Simulation summary

(100) Ge₄Zr₅ surface in P2₁/c, monoclinic / r2SCAN / surface energy 1.51 J/m2
(100) Ni₆Y₃Zn₂ surface in Im3̄m, cubic / RPBE / adsorption energy of OH by RPBE -1.92 eV
BaIn₂S₂Te₂ in Cccm, orthorhombic / HSE06 / theoretical band gap 2.49 eV
CdCu₂S₃SeSn in Cm, monoclinic, elements: metals / r2SCAN / energy of the cheapest swap of two unlike atoms 0.24 eV
Fe₂Ge₂Y in I4/mmm, tetragonal / r2SCAN / bulk modulus 113 GPa
Sc5As4Te in Immm / r2SCAN / surface energy of the lowest termination of the easiest face 0.59 J/m² / work function of the lowest termination of the easiest face 3.79 eV
BF₈Sb in Cmcm, orthorhombic / r2SCAN / formation energy -2.60 eV/atom
IrTiZn₂ in Pmmn, orthorhombic, neutral Zn-site vacancy (V_Zn), Zn-rich / r2SCAN / formation energy 1.43 eV
stannite-type Cu₂SiTe₄Zn, Co interstitial (Coᵢ) / the study of a defect (r2SCAN+rVV10, against HSE06's band edges) / defect's formation energy in mid-gap, under the growth that favours it 3.05 eV / interstitial's formation energy in mid-gap, from its element 1.84 eV
PtNb8Se20 in C2/m / r2SCAN+rVV10 / exfoliation energy 21.88 meV/Å²
hafnium germanate in I4₁/a, tetragonal / HSE06 with spin-orbit coupling where it matters, at 300 K / density-of-states mass of the electrons in HSE06 2.38 mₑ
(101) IrMgSi surface in Pnma, orthorhombic / r2SCAN / surface energy 1.42 J/m2
CaPd₆Sc₅ in Cmmm, orthorhombic / r2SCAN / shear modulus 35 GPa / Young's modulus 95 GPa
double perovskite Ba₂CaO₆Te / HSE06 / theoretical band gap 5.35 eV
V2GaN in P63/mmc / r2SCAN+rVV10 / formation energy -0.90 eV/atom
AcH₂I in P3̄m1, trigonal, Te dopant on an I site (Te_I) / r2SCAN+rVV10, against HSE06's band edges / defect's donor level, below the conduction-band bottom 1.97 eV / defect's acceptor level, above the valence-band top 1.54 eV / defect's deepest level, from the nearer band edge 1.54 eV
(100) thorium dicarbide surface in I4/mmm, tetragonal / r2SCAN+rVV10 / work function 2.26 eV [experiment: ThC2 (C2/c): work function 3.5 eV (thermionic emission)]
Ba₂₄Hf₅NiO₃₆ in P3̄, trigonal / r2SCAN / formation energy -2.99 eV/atom
Mg₂P₂Zn in P3m1, trigonal / r2SCAN / bulk modulus 71 GPa
CeRh2Au in P4/mmm, (110) surface / r2SCAN / surface energy 1.51 J/m2
LiTi3Te6 in P-3m1 / r2SCAN+rVV10 (remark: the magnetic order is undecided) / magnetic moment 0.10 μB/atom
(001) CoNa₄O₃ surface in Cc, monoclinic / r2SCAN+U (remark: with the H2O and NH3 split) / adsorption energy of H2O on a metal or metalloid ion less that of NH3 -1.03 eV
thortveitite (Sc2Si2O7) in C2/m / HSE06 / scattering efficiency of the strongest Raman line above 50 cm⁻¹ in HSE06 22.7 10⁻⁹ per cm and steradian / scattering efficiency of all the Raman lines above 50 cm⁻¹, longitudinal ones aside, in HSE06 132.8 10⁻⁹ per cm and steradian / share of the strongest Raman line in the spectrum's area, in HSE06 17 % / highest vibration at Γ, without the longitudinal shift, in HSE06 1162 cm⁻¹
AsLa₁₂O₂₈Sb₃ in C2/m, monoclinic / r2SCANh / theoretical band gap 4.42 eV
ordered In₀.₂₅Al₀.₇₅Sb in P4̄3m, cubic / r2SCAN+rVV10 / bulk modulus 54 GPa
(021) Ba₂O₇Si₂Zn surface in C2/c, monoclinic / r2SCAN / surface energy 0.89 J/m2
HgK₂O₂ in I4/mmm, tetragonal / r2SCAN / shear modulus 16 GPa / Young's modulus 41 GPa
FeSiSm in P4/nmm, tetragonal / r2SCAN / bulk modulus 85 GPa
Cu16In7SbO32 in C2 / r2SCAN / volume 10.3 Å³/atom
MnPt₂Sc in I4/mmm, tetragonal / r2SCAN / magnetic moment 1.15 μB/atom
(210) BiPb₁₅Te₁₆ surface in Im3̄m, cubic / r2SCAN / surface energy 0.27 J/m2
BeNa₂O₄Si in P2₁/c, monoclinic / HSE06 / theoretical band gap 6.53 eV